thermal ALD of PtSi on Si-terminated PtSi(011) (axes b < a < c) from Pt(CH3)3Cp, then Si3H8, doses: 10 Pa for 2 s then 100 Pa for 10 s, with 5 s purges by a mean-field microkinetic model on rev-vdW-DF2 (worse than guessing on published processes) (remark: this model missed its lab check; the model has no sink for the precursor's carbon, so any that stays limits growth; saturation is unsure, as dense layers rebuild the surface; no growth of PtSi, with solid C favoured; that may be false, as this functional puts deposition too far uphill; not yet steady) -> net Pt atom uptake per ALD cycle at 300 °C 0.0081 atoms/nm², net Si atom uptake per ALD cycle at 300 °C 0.0081 atoms/nm², net Pt atom uptake per ALD cycle at 400 °C 0.0083 atoms/nm², net Si atom uptake per ALD cycle at 400 °C 0.0083 atoms/nm²